DFT results

trigonal Zr2Y3N4 (P-3m1, No. 164) | r2SCAN | shear elastic modulus: 75 GPa | E: 194 GPa
rhombohedral Ti3Y5N8 (R-3m, No. 166) | r2SCAN | shear elastic modulus: 145 GPa | E: 352 GPa
rhombohedral Co3Fe3Si2 (R3m, No. 160) | r2SCAN | shear elastic modulus: 126 GPa | E: 322 GPa
Y5Hf3N8 (R-3m) | r2SCAN | shear elastic modulus: 154 GPa | E: 371 GPa
Zr2SnC MAX phase (P63/mmc) | r2SCAN+rVV10 | shear elastic modulus: 89 GPa | E: 220 GPa; vs observed: Young's modulus = 178 GPa (211 MAX phase)
orthorhombic ZrLa2O5 (Pnma, No. 62) | r2SCAN | shear elastic modulus: 62 GPa | E: 163 GPa
trigonal CaSr2O3 (P-3m1, No. 164) | r2SCAN | shear elastic modulus: 64 GPa | E: 159 GPa
orthorhombic Rh3YSi2 (Imma, No. 74) | r2SCAN | shear elastic modulus: 103 GPa | E: 262 GPa
Y4TaN5 (I4) | r2SCAN | shear elastic modulus: 130 GPa | E: 309 GPa
cubic PdMoZr2 (Fm-3m, No. 225) | r2SCAN | shear elastic modulus: 64 GPa | E: 170 GPa
tetragonal Cd8Pd4Na (I4/mmm, No. 139) | r2SCAN | shear elastic modulus: 31 GPa | E: 82 GPa
cubic AlAg3 (Pm-3m, No. 221) | r2SCAN | shear elastic modulus: 24 GPa | E: 67 GPa
monoclinic monocalcium aluminate (CaAl2O4) (P2_1/m, No. 11) | r2SCAN | shear elastic modulus: 100 GPa | E: 251 GPa
hexagonal Ca2NI (P6_3/mmc, No. 194) | r2SCAN+rVV10 | shear elastic modulus: 38 GPa | E: 94 GPa
Nb3Te4 (P63/m) | r2SCAN+rVV10 | shear elastic modulus: 41 GPa | E: 102 GPa
Ca2CdAs2 (Cm) | r2SCAN | shear elastic modulus: 33 GPa | E: 81 GPa
tetragonal Zn3Co (I4/mmm, No. 139) | r2SCAN | shear elastic modulus: 57 GPa | E: 150 GPa
monoclinic strontium aluminate (SrAl2O4) (P2_1, No. 4) | r2SCAN+rVV10 | shear elastic modulus: 49 GPa | E: 124 GPa
Cs2MgSn (Cmcm) | r2SCAN | shear elastic modulus: 5 GPa | E: 13 GPa
TaV (Pm-3m) | r2SCAN+rVV10 | shear elastic modulus: 56 GPa | E: 152 GPa
hexagonal FeScGe (P-62m, No. 189) | r2SCAN | shear elastic modulus: 73 GPa | E: 181 GPa
cubic SnCuLi2 (F-43m, No. 216) | r2SCAN | shear elastic modulus: 38 GPa | E: 93 GPa
tetragonal ordered AlSb0.5As0.5 (I-42d, No. 122) | r2SCAN+rVV10 | shear elastic modulus: 38 GPa | E: 95 GPa
smithsonite (zinc carbonate) (R-3c, No. 167) | r2SCAN+rVV10 | shear elastic modulus: 61 GPa | E: 160 GPa
2H-tungsten diselenide | r2SCAN+rVV10 | shear elastic modulus: 38 GPa | E: 92 GPa; vs observed: WSe2 (P63/mmc): Young's modulus = 258.6 GPa (monolayer)
tetragonal Cr2TbSi2C (P4/mmm, No. 123) | r2SCAN | shear elastic modulus: 107 GPa | E: 261 GPa
Sc5MoN6 (C2/m) | r2SCAN | shear elastic modulus: 172 GPa | E: 410 GPa
C49 zirconium disilicide | r2SCAN | shear elastic modulus: 101 GPa | E: 240 GPa; vs observed: Young's modulus = 268 GPa (293 K)
HfFeAl (Amm2) | r2SCAN | shear elastic modulus: 88 GPa | E: 216 GPa
KGdThTe6 (Amm2) | r2SCAN | shear elastic modulus: 10 GPa | E: 26 GPa
MnNi7 (Fm-3m) | r2SCAN | shear elastic modulus: 104 GPa | E: 266 GPa
trigonal AlWSi (P3_212, No. 153) | r2SCAN | shear elastic modulus: 139 GPa | E: 341 GPa